compound, case, theory, remark, Gibbs energy of the reactant complex relative to the separated reactants (25 °C) [kJ/mol], "Gibbs energy of the first transition state relative to the separated reactants (Ge-O forms, 25 °C) [kJ/mol]", "Gibbs energy of the intermediate relative to the separated reactants (adduct, 25 °C) [kJ/mol]", "Gibbs energy of the second transition state relative to the separated reactants (Ge-F breaks and 4 H transfers, 25 °C) [kJ/mol]", Gibbs energy of the product complex relative to the separated reactants (25 °C) [kJ/mol]
HF-promoted hydrolytic cleavage of the Ge–F bond in the [GeF₄-F]⁻ anion in water, "1 M etchant, 3 more waters treated explicitly, associative channel", ωB97M-V/SMD//B3LYP-D4, this method missed its lab check, 25.3, 33.1, -19.6, 44.8, 31.3